First-principles data

compound & symmetry & system & functional & remark & result \\
\hline
gaseous TiCl2(OH) & - & name: dichloro(hydroxo)titanium & CCSD(T)//ωB97X-D3(BJ) & not checked against measurements; a large triples correction & vertical IE 8.70 eV; adiabatic IE 8.45 eV \\
gas-phase reaction [Ga(NEtMe)3]2 → 2 Ga(NEtMe)3 & - & - & ωB97M(2)//PBE0-D3(BJ) & not checked against measurements & Δ_dissH(298 K) 172.7 kJ mol⁻¹ \\
bare NiSi(010), in the setting Pnma, whose b is the shortest axis & - & In atom (in CH3In; bonded to C, and to 2 Ni and 2 Si of the surface) of reacted InMe3 (split into CH3In (on Ni and Si) and 2 × CH3 (on Si)), coverage 0.89 per nm² & r2SCAN ΔSCF on r2SCAN+rVV10 geometries & not checked against measurements; the thin slab distorts; the surface is metastable, as it has a lower form; other products may be lower & core-level In 3d5/2 binding-energy shift (relative to In bonded to 3 C in gaseous InMe3, after adding the adsorbate-free surface's work function) -1.94 eV; initial-state part of the In 3d5/2 shift (relative to In bonded to 3 C in gaseous InMe3, after adding the adsorbate-free surface's work function) 1.20 eV; final-state (screening) part of the In 3d5/2 shift (relative to In bonded to 3 C in gaseous InMe3, after adding the adsorbate-free surface's work function) -3.14 eV \\
Cu2Al3 & P-3m1 & 0.2 at.% excess Al & r2SCAN + transition-state theory with r2SCAN vibrations & this method missed its lab check on diffusion in compounds; a lower path may exist & E_a(Al, ∥ c, 300 °C) for net transport, non-tracer 1.38 eV; log10 D_Al (cm²/s) at 100 °C, ∥ c, net transport, not tracer -20.3; log10 D_Al (cm²/s) at 300 °C, ∥ c, net transport, not tracer -13.4; log10 D_Al (cm²/s) at 400 °C, ∥ c, net transport, not tracer -11.6; frequency factor D_0 for net transport of aluminum along c, as distinct from tracer diffusion 0.06 cm²/s; activation volume ΔV* of the net-transport diffusion coefficient of Al along c (not the tracer coefficient) 1.01 atomic volumes \\
hexagonal CuS & - & structure optimized with r2SCAN & HSE06 + Boltzmann transport with a constant mean free path & the same calculation in r2SCAN missed its lab check; so anisotropic that a polycrystal's value can lie far from the mean & Hall carrier density at 295 K from the absolute value of the average Hall coefficient 1.30 ×10²² cm⁻³; Hall mobility per nm of mean free path at 295 K 2.18 cm2/V·s \\
gas-phase dissociative electron attachment e⁻ + Bi(vinyl) → Bi + C2H3⁻ & - & - & r2SCAN-D4//ωB97X-D3(BJ) & not checked against measurements & thermochemical onset at 0 K 1.58 eV \\
reaction Si2Cl6* → SiCl2SiCl3* + Cl* on Si-terminated CoSi2(111) precovered with 2.0 Co(Cp) per nm² & - & surface cell area 1.49 nm² & RPBE//rev-vdW-DF2 & the barrier may be too low, as DFT didn't follow the whole path & reverse barrier height, E_b,rev, from products at infinite separation on the surface 1.22 eV; apparent activation barrier, referenced to the gas-phase reactant 1.43 eV \\
gaseous MgClI & - & name: chloroiodomagnesium & ωB97X-D3(BJ) & - & Hirshfeld partial charge on magnesium 0.63 e; Hirshfeld partial charge on chlorine -0.36 e; Hirshfeld partial charge on iodine -0.28 e \\
gas-phase dissociative ionization e⁻ + SiMe2(OSiH3) → SiMe2⁺ + SiH3O + 2 e⁻ & - & - & B2GP-PLYP-D3(BJ)//ωB97X-D3(BJ) & not checked against measurements & thermochemical onset at 0 K 12.31 eV \\
gas-phase dissociative electron attachment e⁻ + PH2(NHtBu) → PH(NHtBu)⁻ + H & - & - & r2SCAN-D4//ωB97X-D3(BJ) & not checked against measurements & thermochemical onset at 0 K 2.43 eV \\
wurtzite GaN & P6_3mc & W substituting for Ga, ground-state structure at each charge state q & HSE06 & not checked against measurements & ΔV_rel (q = +2, E_F = E_V) 6.1 Å3; defect relaxation volume in charge state +2 at E_F = E_CBM 18.3 Å3; dE_f/dε_∥ ((001) biaxial strain, tension positive, charge state +2, E_F = E_VBM) -193 meV/%; minimum ∂E_form/∂ε over orientations, uniaxial tension along [100] with lateral relaxation, charge state +2, Fermi level at E_v -79 meV/%; max ∂E_form/∂ε for [100] uniaxial stress, tension positive, maximum taken over orientations, charge state q = +2, ε_F = VBM -59 meV/% \\
ZrF4 adsorbed on Si-terminated ZrSi2(021) (axes c < a < b) & - & - & rev-vdW-DF2 & this method missed its lab check on binding energies & adsorption free energy in the harmonic approximation at 200 °C and 10 Pa 0.15 eV; adsorption free energy in the harmonic approximation at 300 °C and 10 Pa 0.42 eV; adsorption free energy in the harmonic approximation at 400 °C and 10 Pa 0.68 eV \\
Hg & P6/mmm & r2SCAN structure & HSE06 & the lattice has imaginary phonons at 295 K in one or more functionals & ρλ along the a axis at constant λ 24.0 ×10⁻¹⁶ Ω m²; c-axis ρ₀λ figure of merit in the constant-mean-free-path approximation 34.7 ×10⁻¹⁶ Ω m²; ρλ product (constant mean free path, from the direction-averaged conductivity) 26.8 ×10⁻¹⁶ Ω m² \\
gas-phase dissociation nPrNH2 → CH3CH2CHNH2 + H & - & parent molecule: propylamine & CCSD(T)//ωB97X-D3(BJ) & not checked against measurements & ΔE_diss(0 K) 3.90 eV \\
amorphous oxide with a metal composition of In:Ga:Zn = 5:1:6 & - & Zn atom (bonded to 4 O; 3.30 Å from the defect) at interstitial H (charge +1; as a hydroxyl; nearest metals Zn at 2.2 Å, Zn at 2.3 Å, Zn at 2.4 Å, In at 2.8 Å and In at 2.9 Å) & HSE06 on r2SCAN geometries & such values missed their lab check; a learned potential made the glass & ⁶⁷Zn quadrupolar coupling constant C_Q 12.7 MHz \\
Si2 W1 & I4/mmm & C11b-type structure, fully relaxed shear deformation in the (010)[100] system & r2SCAN & - & shear modulus G at small strain 219 GPa \\
HfCp2 adsorbed on Si-terminated HfSi(210) (axes b < c < a) & - & - & RPBE//rev-vdW-DF2 & the same calculation in rev-vdW-DF2 missed its lab check & reaction energy of formation from solid hafnium, gaseous CH4 and gaseous H2 12.03 eV \\
reaction Hdmpd* → dmpd* + H* on Ru(10-15) & - & Hdmpd: 2,4-dimethyl-1,3-pentadiene, dmpd: 2,4-dimethylpentadienyl & harmonic transition-state theory on optB88-vdW//rev-vdW-DF2 & the same calculation in rev-vdW-DF2 missed its lab check on barriers & log10 k_fwd (s⁻¹) at 200 °C 10.7; log10 k_fwd (s⁻¹) at 300 °C 11.0; log10 k_fwd (s⁻¹) at 400 °C 11.2; log10 of the reverse rate constant in s⁻¹ at 300 °C, per site at unit coverages 5.3; base-10 logarithm of the reactive sticking coefficient at 300 °C 0.0 \\
*CH3C(C)CH → *CH3C(C)C + *H over Ir(111) & - & - & RPBE//rev-vdW-DF2 & not checked against measurements & reaction energy relative to isolated adsorbed species, without coadsorbate interactions 0.40 eV \\
Ta(NH3)* dissociation to Ta(NH2)* + H* over ε-TaN(10-11) with N termination & - & - & harmonic transition-state theory on RPBE//rev-vdW-DF2 & the barrier may be too low, as DFT didn't follow the whole path & log10 k_fwd (s⁻¹) at 200 °C 10.1; log10 k_fwd (s⁻¹) at 300 °C 10.5; log10 k_fwd (s⁻¹) at 400 °C 10.8; log10 of the reverse rate constant in s⁻¹ at 300 °C, per site at unit coverages 0.6 \\
oxygen vacancy (V_O) close to the interface between amorphous SiO2 and amorphous InGaZnO4 (model 2) & - & 0.4 Å into the a-SiO2 from interface 1 & HSE06 & one site in one model; shallow levels aren't counted; includes a wider rearrangement of the stack & stable charge state q at E_F = E_V (amorphous InGaZnO4) 2 e; equilibrium defect charge in the n-type limit, E_F = E_C of amorphous InGaZnO4 0.00 e \\
slab model of the monoclinic Hf0.5Zr0.5O2 (111) surface (P21/c, free-standing, 10 cation layers) & - & Hf and Zr ordered on alternating planes, unpassivated & r2SCAN+rVV10 & not checked against measurements & layer-averaged cation Bader charge (cation layer 7, numbered from the side with the higher vacuum level) 2.66 e; layer-averaged cation Bader charge (cation layer 8, numbered from the side with the higher vacuum level) 2.66 e; layer-averaged cation Bader charge (cation layer 9, numbered from the side with the higher vacuum level) 2.66 e; layer-averaged cation Bader charge (cation layer 10, numbered from the side with the higher vacuum level) 2.63 e \\
methylated amorphous SiO2 (a model of SiOCH), with 2.8 Si-CH3 and 1.4 OH per nm² & - & tetraisopropoxohafnium adsorbed, 1.45 nm² cell & r2SCAN+rVV10 & not checked against measurements; one patch of a glass that a learned potential made; the slab may have a lower form & molecular adsorption energy, E(surface + molecule) − E(surface) − E(molecule) -1.43 eV \\
gas-phase reaction Lu(NEt2)3 → Lu(NHEt)(NEt2)2 + C2H4 & - & - & r2SCAN-D4//PBE0-D3(BJ) & not checked against measurements & reaction enthalpy change, ΔH_rxn (298 K) 89.8 kJ mol⁻¹ \\